{"compound": "magnesium sulfide", "space_group": "#8", "method": "HSE06", "lattice parameter along the a axis [Å]": 6.958, "b-axis lattice constant [Å]": 4.017, "cell parameter along the c axis [Å]": 9.994, "density ρ [g/cc]": 2.067, "mean distance to the closest neighbouring atom [Å]": 2.449, "avg. distance from S to its 4 NNs [Å]": 2.450, "lab value": "MgS (Fm-3m): density = 2.66 g/cm³ (calculated from X-ray cell)"}
{"compound": "Y4PdGa12", "space_group": "#229", "method": "r2SCAN", "lattice parameter along the a axis [Å]": 8.580}
{"compound": "La2YSn", "space_group": "#123", "system": "Pb_{Sn}, 12.5% Pb-doped", "method": "r2SCAN", "lattice parameter along the a axis [Å]": 4.863, "cell parameter along the c axis [Å]": 5.205, "average bond length at the dopant site (12 nearest neighbors) [Å]": 3.543, "atomic volume change ΔΩ/Ω0 [%]": 0.231}
{"compound": "BaSrBiF2", "space_group": "#107", "method": "PBEsol", "lattice parameter along the a axis [Å]": 4.127, "cell parameter along the c axis [Å]": 14.79, "density ρ [g/cc]": 6.221, "mean distance to the closest neighbouring atom [Å]": 2.724, "shortest interatomic distance d_min [Å]": 2.456}
{"compound": "cubic barium zirconate", "space_group": "#221", "system": "H_{O}, 1 of 24 replaced", "method": "r2SCAN", "lattice parameter along the a axis [Å]": 4.208, "average bond length at the dopant site (2 nearest neighbors) [Å]": 2.184, "atomic volume change ΔΩ/Ω0 [%]": 0.184}
{"compound": "CoCuSn4", "space_group": "P4/mmm", "system": "Ni substituting for Cu, 1 in 4", "method": "r2SCAN", "lattice parameter along the a axis [Å]": 4.419, "cell parameter along the c axis [Å]": 6.239, "average bond length at the dopant site (8 nearest neighbors) [Å]": 2.694, "atomic volume change ΔΩ/Ω0 [%]": -1.217}
{"compound": "FeCo6P4", "space_group": "#187", "system": "Pt_{Co} (4-fold site), 1 of 18 replaced", "method": "r2SCAN", "remark": "not the ground state", "lattice parameter along the a axis [Å]": 6.559, "cell parameter along the c axis [Å]": 3.285, "average bond length at the dopant site (4 nearest neighbors) [Å]": 2.367, "atomic volume change ΔΩ/Ω0 [%]": 1.987}
{"compound": "La2CoNiN", "space_group": "P4/mmm", "method": "r2SCAN", "lattice parameter along the a axis [Å]": 5.187, "cell parameter along the c axis [Å]": 3.528}
{"compound": "MgInVCl6", "space_group": "P312", "method": "r2SCAN", "lattice parameter along the a axis [Å]": 6.391}
{"compound": "HfCuSn", "space_group": "P31m", "system": "Zn substituting for Cu, 1 in 9", "method": "r2SCAN", "lattice parameter along the a axis [Å]": 6.466, "cell parameter along the c axis [Å]": 4.597, "average bond length at the dopant site (8 nearest neighbors) [Å]": 2.739, "atomic volume change ΔΩ/Ω0 [%]": 0.555}
{"compound": "Cd3HgTe4", "space_group": "Pmm2", "method": "HSE06", "lattice parameter along the a axis [Å]": 4.648, "b-axis lattice constant [Å]": 9.288, "cell parameter along the c axis [Å]": 6.554}
{"compound": "InAl2", "space_group": "#164", "method": "r2SCAN", "lattice parameter along the a axis [Å]": 3.021, "cell parameter along the c axis [Å]": 7.372}